Simulation summary

| Compound | Space group | Case | experimental value | Functional | Result |
|---|---|---|---|---|---|
| baddeleyite-type niobium(V) oxynitride | - | - | - | r2SCAN+rVV10 | density ρ 6.38 g/cc; decomposition energy (negative if stable) -77 meV per atom; cohesive energy per atom 6.84 eV/atom |
| lanthanum zirconium oxide | C2/m, no. 12 | - | La2Zr2O7 (pyrochlore, Fd-3m): density = 6.05 g/cm³ (ceramic, theoretical X-ray density, XRD lattice constant) | DFT-r2SCAN | density ρ 4.74 g/cc; decomposition energy (negative if stable) 156 meV per atom; cohesive energy per atom 7.20 eV/atom |
| strontium gallium phosphide Sr₃Ga₂P₄ | C2/c, no. 15 | - | - | r2SCAN+U | shear modulus 32 GPa; E 79 GPa |
| Mg₂InAsN₄ | Pmn2₁, no. 31 | - | - | DFT-r2SCAN | lattice contribution to the thermal conductivity at 300 K, maximized over direction (Boltzmann equation, r2SCAN functional) 40.35 W m⁻¹ K⁻¹ |
| Zr-Zn-Pb compound Zr₆ZnPb₂ | P6̄2m, no. 189 | - | - | isotropic Eliashberg theory in r2SCAN | isotropic Eliashberg T_c (r2SCAN) 0.9 K |
| Ti-W-In compound Ti₂WIn | P4/mmm, no. 123 | (001) surface | - | DFT-r2SCAN | E_surf 1.6 J/m2 |
| Rb-Au-In compound Rb₂Au₃In | Pmma, no. 51 | - | - | r2SCAN, from the Fermi surface | average Drude plasma frequency 2.01 eV |
| Mg₂FeAlPO₃ | P4/nmm, no. 129 | - | - | DFT-r2SCAN | density ρ 3.91 g/cc; decomposition energy (negative if stable) 269 meV per atom; cohesive energy per atom 5.01 eV/atom; density of states at the Fermi energy 0.01 per eV per atom |
| Zr8ON2 | C2/m | - | - | DFT-r2SCAN | density ρ 6.62 g/cc; decomposition energy (negative if stable) 8 meV per atom; cohesive energy per atom 6.57 eV/atom; density of states at the Fermi energy 0.52 per eV per atom |
| iridium tin antimonide Ir₂SnSb | P6̄m2, no. 187 | - | - | r2SCAN+rVV10 | magnetic moment per atom 0.0 μB/atom |
| β-NaFeO2-type zinc germanium dinitride | - | - | - | DFT-HSE06 | magnetic moment per atom 0.0 μB/atom |
| caesium auride oxide | P6₃/mmc, no. 194 | - | - | DFT-r2SCAN | shear modulus 3 GPa; E 9 GPa |
| magnesium cadmium selenide MgCd₃Se₄ | I4̄2m, no. 121 | temperature: 300 | - | Boltzmann equation in the hybrid HSE06 | κ_l,avg (HSE06, T = 300 K) 5.97 W m⁻¹ K⁻¹; phonon thermal conductivity κ_ph in the direction where it is lowest, from the Boltzmann equation with HSE06 at 300 K 5.92 W m⁻¹ K⁻¹; max-to-min anisotropy ratio of the phonon thermal conductivity at 300 K from HSE06 BTE calculations 1.01; HSE06-BTE average phonon linewidth normalized by frequency at 300 K 1.50 %; κ_C/(κ_P + κ_C) at 300 K (phonon BTE, HSE06) 2.00 % |
| Cu3TaTe2Se2 | Cmm2 | (010) surface | - | DFT-r2SCAN | E_surf 0.6 J/m2 |
| Cu₂CdGeTe₂S₂ | C2, no. 5 | - | - | derived from AMSET without the carriers' screening of phonons (r2SCAN's bands fitted to HSE06's, with spin-orbit coupling), and from the phonons' Boltzmann equation (r2SCAN) | maximum n-type thermoelectric figure of merit at 600 K (κ_L scaled from 300 K) 0.279 |
| terbium iron germanide TbFe₂Ge₂ | I4/mmm, no. 139 | - | - | r2SCAN+DMFT at 600 K with a fixed double counting | relative change in resistivity for a tenfold reduction in the assumed scattering rate 16 %; electronic contribution to the thermal conductivity of the paramagnetic phase at 600 K (DMFT) 8.2 W m⁻¹ K⁻¹ |
| Sc₅Sb₄S | C2/m, no. 12 | - | - | DFT-r2SCAN | shear modulus 45 GPa; E 112 GPa |
| strontium gallium sulfide Sr₂Ga₂S₅ | P3̄m1, no. 164 | - | - | Boltzmann equation in r2SCAN+rVV10 | relative coherence contribution to the lattice thermal conductivity at 300 K (BTE, r2SCAN) 2.50 %; max-to-min anisotropy ratio of the phonon thermal conductivity at 300 K from r²SCAN BTE calculations 4.95; lattice contribution to the thermal conductivity along the least conducting axis at 300 K, calculated by solving the BTE with the r²SCAN functional 1.37 W m⁻¹ K⁻¹; r2SCAN Boltzmann-equation mean phonon linewidth relative to frequency at 300 K 2.07 %; mean lattice contribution to the thermal conductivity at 300 K in r2SCAN (r2SCAN+vdW for layered and chain materials) 4.96 W m⁻¹ K⁻¹ |
| chromium titanium nitride CrTiN₂ | R3̄m, no. 166 | - | - | Meep, on r2SCAN | dense-line contrast of the mask 97.9 %; mask-induced best-focus difference between two pitches 5.6 nm |
| CN | Pnnm, no. 58 | - | - | r2SCAN, from the elastic constants | polycrystalline longitudinal sound velocity 15.35 km s⁻¹; S-wave velocity V_S of the polycrystalline aggregate 9.98 km s⁻¹; Debye temperature θ_D calculated from elastic constants 1752 K |
| ScPdBC | P4/nmm, no. 129 | - | - | DFT-r2SCAN | volume 12 Å³/atom |
| Nb4Cr2Si5 | Ibam | (100) surface, no spin | - | DFT-PBEsol | vacuum work function 4.1 eV |
| CdIn2GeN4 | I-42m | - | - | a photodiode's simulation (drift-diffusion, with HSE06's gap and carriers and r2SCAN's spectrum) | photodetector bandwidth 66.25 GHz; bandwidth-efficiency product 60.73 GHz; photodiode saturation current density 17796.0 A/cm² |
| indium hafnium nitride InHf₃N₂ | P6₃/mmc, no. 194 | - | - | DFT-r2SCAN | current spin polarization (I_maj − I_min)/(I_maj + I_min) 0.00 %; minimum plasma frequency over all directions 2.77 eV; free-carrier plasma frequency along the direction where it is highest 3.05 eV; ρλ product 21.9 10⁻¹⁶ Ω m²; resistivity times electron mean free path along the axis where the product is smallest 20.6 10⁻¹⁶ Ω m²; ρλ along the worst axis 25.1 10⁻¹⁶ Ω m² |
| strontium nickel oxide SrNi₄O₈ | R3̄m, no. 166 | - | - | DFT-r2SCAN | magnetic moment per atom 0.0 μB/atom |
| barium bismuth nitride Ba₃BiN | P6₃/mmc, no. 194 | - | - | rev-vdW-DF2 | volume 33 Å³/atom |
| Nd2Sn2O7 | Fd-3m | - | - | r2SCANh | electronic contribution to the dielectric constant 3.96; lowest zone-center optical phonon frequency 64 cm-1; max. Gamma-point phonon frequency (incl. LO/TO splitting) 725 cm-1 |
| CaMgS2 | R-3m | (10-14) surface | - | DFT-r2SCAN | E_surf 0.5 J/m2 |
| CaNi(CO3)2 | R-3 | double counting: following, kelvin: 600 | - | r2SCAN+DMFT at 600 K | magnetic-ion share of the DMFT DOS at the gap edge where that share is smaller (0 if gapless or if a wide band sets the gap) 50 % |
| (H3O)2TiF6 | P321 | - | - | r2SCAN+rVV10 | volume 9 Å³/atom |
| Na₂CdSiO₄ | I4̄2m, no. 121 | - | - | r2SCAN, for one domain at 0 K | abs(d_33) 0.0 pC/N |
| silver titanium fluoride AgTiF₆ | P1̄, no. 2 | start: r²SCAN | - | spin-polarised G0W0 from r2SCAN | energy of the lowest unoccupied d state above the CBM (G0W0 from r2SCAN) 0.00 eV |